compound  symmetry  functional  result
delafossite CuLaO2  R-3m  r2SCAN meta-GGA  density 5.38 g/cm³; energy above competing phases 19 meV/atom; cohesive energy 5.87 eV/atom
Nb3Cr2AlO12  P2/c  r2SCAN meta-GGA  shear modulus 88 GPa; Young's modulus 233 GPa